Computed values

Q: What does MS-B86bl give for Pd substituting for Ni (Pd_Ni) (site 1 of 3) in tetragonal Ni3Fe [P4/nmm] (Pd doping level: 16.7%)?
A: The density of electronic states g(E) within roughly 0.4 eV on either side of the Fermi level is 1.019 states/eV per atom, the spin polarization near the Fermi level is -65.01 %, the M_tot per cell is 9.318 μB and the largest local spin magnetic moment μ_spin is 2.741 μB.

Task: estimate the HSE06 result for the neutral La vacancy (V_La) in CsCl-type LaTl (32-atom supercell).
Answer: density of electronic states g(E) within roughly 0.4 eV on either side of the Fermi level 0.590 states/eV per atom

Q: What does HSEsol give for the neutral Ga vacancy (V_Ga) in tetragonal Nb4NiGa [P4/mcc] (24-atom supercell)?
A: The density of electronic states g(E) within roughly 0.4 eV on either side of the Fermi level is 0.712 states/eV per atom.

Q: What does HSE03 give for a neutral Ar interstitial in La3Te4 [I-43d] (28-atom cell)?
A: The density of electronic states g(E) within roughly 0.4 eV on either side of the Fermi level is 0.528 states/eV per atom.

Q: What does r²SCAN+rVV10 give for Pt substituting for Ni in Sc4Ni2ZnGa [R-3m] (1 in 8)?
A: The density of electronic states g(E) within roughly 0.4 eV on either side of the Fermi level is 0.622 states/eV per atom.

Task: estimate the SCAN result for In substituting for Pt (In_Pt) in L10 CoPt [P4/mmm] (In doping level: 25%).
Answer: density of electronic states g(E) within roughly 0.4 eV on either side of the Fermi level 0.605 states/eV per atom, spin polarization near the Fermi level -53.51 %, M_tot per cell 8.588 μB and largest local spin magnetic moment μ_spin 2.089 μB

Q: What does HSE03 give for the neutral In vacancy (V_In) in tetragonal Ba2SrInO [P4/mmm] (40-atom supercell)?
A: The density of electronic states g(E) within roughly 0.4 eV on either side of the Fermi level is 0.498 states/eV per atom.

Task: estimate the PBEsol result for orthorhombic PuOsB2 [Pnma].
Answer: density of electronic states g(E) within roughly 0.4 eV on either side of the Fermi level 1.306 states/eV per atom, spin polarization near the Fermi level 78.93 % and largest local spin magnetic moment μ_spin 4.001 μB

Q: What does HSE06 give for hexagonal Zr5Ge3 [P6_3/mcm]?
A: The density of electronic states g(E) within roughly 0.4 eV on either side of the Fermi level is 0.357 states/eV per atom.

Task: estimate the PBEsol result for Pt substituting for Ir (Pt_Ir) (next to 12 Ir) in cubic RuIr7 [Fm-3m] (substituted fraction x = 1/28).
Answer: density of electronic states g(E) within roughly 0.4 eV on either side of the Fermi level 0.944 states/eV per atom

Q: What does vdW-DF-C09 give for the neutral Al vacancy (V_Al) (next to 9 Al, 1 Rh and 1 Ru) in orthorhombic RuRhAl12 [Amm2] (28-atom supercell)?
A: The density of electronic states g(E) within roughly 0.4 eV on either side of the Fermi level is 0.297 states/eV per atom.

Task: estimate the r2SCAN result for tetragonal Pt2Co3Ru3Al8 [I4/mmm].
Answer: density of electronic states g(E) within roughly 0.4 eV on either side of the Fermi level 0.234 states/eV per atom and alloy formation enthalpy from the P4/mmm parent compounds PtCo3Al4 and PtRu3Al4 -22.82 meV atom⁻¹

Task: estimate the vdW-DF-cx result for N substituting for O (N_O) in anti-CdI2-type Ti2O [P-3m1] (N doping level: 25%) (remark: doubtful: the average over energy may be far from the value at the Fermi level itself, and can even change the other way).
Answer: density of electronic states g(E) within roughly 0.4 eV on either side of the Fermi level 0.514 states/eV per atom

Q: What does SOGGA give for neutral antisite Sb on the Y sublattice (Sb_Y) in tetragonal Y2Sc2CSb2 [I4/mmm] (35-atom supercell)?
A: The density of electronic states g(E) within roughly 0.4 eV on either side of the Fermi level is 0.689 states/eV per atom.

Task: estimate the HSE06 result for Sc substituting for Hf (Sc_Hf) (site 3 of 3) in tetragonal Hf5In [P4/mmm] (substituted fraction x = 1/20).
Answer: density of electronic states g(E) within roughly 0.4 eV on either side of the Fermi level 0.708 states/eV per atom

Task: estimate the r2SCAN result for the neutral Ga vacancy (V_Ga) in tetragonal MnPd2Ga [P4/mmm] (32-atom supercell).
Answer: density of electronic states g(E) within roughly 0.4 eV on either side of the Fermi level 0.343 states/eV per atom, spin polarization near the Fermi level -33.50 %, M_tot per cell 36.26 μB and largest local spin magnetic moment μ_spin 4.156 μB

Q: What does PBEsol give for As substituting for Si (As_Si) in hexagonal WTi2C2Si [P6_3/mmc] (substituted fraction x = 1/8)?
A: The density of electronic states g(E) within roughly 0.4 eV on either side of the Fermi level is 0.472 states/eV per atom.

Task: estimate the PBEsol result for Ga substituting for Si (Ga_Si) (next to 3 Si and 6 Y) in orthorhombic Y3Si4 [Cmcm] (Ga doping level: 6.25%).
Answer: density of electronic states g(E) within roughly 0.4 eV on either side of the Fermi level 0.427 states/eV per atom

Q: What does vdW-DF-cx give for L21 Mn2VAl (remark: doubtful)?
A: The density of electronic states g(E) within roughly 0.4 eV on either side of the Fermi level is 0.718 states/eV per atom, the spin polarization near the Fermi level is -73.33 % and the largest local spin magnetic moment μ_spin is 1.311 μB.
When it is measured, the ordered moment is 1.5 μB (L21, for Mn, 298 K, neutron powder diffraction).

Q: What does r2SCAN give for As substituting for Sn in NiAuSnSb [P3m1] (1 in 9)?
A: The density of electronic states g(E) within roughly 0.4 eV on either side of the Fermi level is 0.421 states/eV per atom.

Q: What does HSE06 give for V substituting for Hf in Hf2S [P63/mmc] (1 in 16)?
A: The density of electronic states g(E) within roughly 0.4 eV on either side of the Fermi level is 0.247 states/eV per atom, the spin polarization near the Fermi level is 4.03 %, the M_tot per cell is 2.609 μB and the largest local spin magnetic moment μ_spin is 2.330 μB.

Task: estimate the AM05 result for cubic Lu8CNO6 [Fm-3m].
Answer: density of electronic states g(E) within roughly 0.4 eV on either side of the Fermi level 0.270 states/eV per atom

Q: What does r2SCAN give for N substituting for O (N_O) (site 4 of 5) in monoclinic Ta2TiO6 [C2/m] (N doping level: 4.17%)?
A: The density of electronic states g(E) within roughly 0.4 eV on either side of the Fermi level is 0.324 states/eV per atom, the spin polarization near the Fermi level is 41.91 %, the M_tot per cell is 6.842 μB and the largest local spin magnetic moment μ_spin is 0.898 μB.

Task: estimate the PBEsol result for Si substituting for vanadium (Si_V) (12-fold site) in tetragonal V5Se4 [I4/m] (Si doping level: 10%).
Answer: density of electronic states g(E) within roughly 0.4 eV on either side of the Fermi level 0.840 states/eV per atom

Q: What does r²SCAN+rVV10 give for Co substituting for Ni (Co_Ni) (next to 3 Ge, 3 Ni, 1 Pt and 3 Si) in monoclinic Pt3Ni5Ge3Si5 [Cm] (substituted fraction x = 1/10)?
A: The density of electronic states g(E) within roughly 0.4 eV on either side of the Fermi level is 0.299 states/eV per atom.

Task: estimate the r²SCAN+SOC result for monoclinic TcCl3 [C2/m].
Answer: density of electronic states g(E) within roughly 0.4 eV on either side of the Fermi level 0.625 states/eV per atom

Q: What does SCAN+rVV10 give for the neutral Ru vacancy (V_Ru) (next to 4 Al, 3 Ta and 1 Ti) in trigonal Ti2TaRu6Al3 [P-3m1] (36-atom supercell)?
A: The density of electronic states g(E) within roughly 0.4 eV on either side of the Fermi level is 0.599 states/eV per atom.

Task: estimate the r2SCAN result for the neutral Al vacancy (V_Al) in orthorhombic LaInAl [Pnma] (24-atom supercell).
Answer: density of electronic states g(E) within roughly 0.4 eV on either side of the Fermi level 0.674 states/eV per atom

Task: estimate the HLE17 result for tetragonal CoNi3Cu2Al6 [P4mm].
Answer: density of electronic states g(E) within roughly 0.4 eV on either side of the Fermi level 0.283 states/eV per atom, spin polarization near the Fermi level 1.35 % and largest local spin magnetic moment μ_spin 0.747 μB

Task: estimate the OFR2 result for tetragonal Zr5Te4 [I4/m].
Answer: density of electronic states g(E) within roughly 0.4 eV on either side of the Fermi level 0.679 states/eV per atom

Q: What does HSE12s give for O substituting for B (O_B) in FeB-type TiB (substituted fraction x = 1/16)?
A: The density of electronic states g(E) within roughly 0.4 eV on either side of the Fermi level is 0.353 states/eV per atom.

Q: What does HSE12 give for the neutral Pt vacancy (V_Pt) (site 5 of 5) in monoclinic La2Pt8P [Cm] (33-atom supercell)?
A: The density of electronic states g(E) within roughly 0.4 eV on either side of the Fermi level is 0.333 states/eV per atom.